DFT results

At the r2SCAN+rVV10 level, an O atom (in C2H6InO3; bonded to 2 O) of the adsorbed product of the step O-InMe2* + O3 → O-InMe(CH2-OOOH)* (earlier: InMe3 binds at O-H and loses Me as CH4) on (101) surface of α-cristobalite SiO2 with a single-silanol density of 4.9 nm⁻² (coverage 0.61 per nm²) (remark: the product may have lower forms) shows a shortest O–O bond length of 1.44 Å, an O-O bond length (max) of 1.45 Å and a height z (z = 0 at the top heavy atom of the adsorbate-free surface) of 2.2 Å.